Calculated properties

- tetragonal P2 Si3 Zn1 in I-4m2: HSEsol total magnetic moment per atom 0.00 μ_B/atom